1. Mg2ScNbO6 (magnesium scandium niobium oxide) (space group C2/m): HSE06+BSE refractive index at 589 nm including excitonic effects 2.281
2. Ga2AlIn2As5 (gallium aluminum indium arsenide) (space group R3m), with the lattice vectors of Ga2AlIn2Sb5: DFT (PBEsol) calculated energy gap 0.0 eV
3. GeO2 (space group Fddd): r2SCAN meta-GGA volumetric mass density 5.575 g/cm^3, average nearest-neighbour interatomic distance 1.876 angstrom, avg. distance from Ge to its 6 NNs 1.889 angstrom [measured: GeO2 (amorphous): density = 3.64 g/cm³]
4. Ti3VC2Ge2 (space group P3m1): r2SCAN meta-GGA density of states within about 0.2 eV of the Fermi energy 0.563 states/eV per atom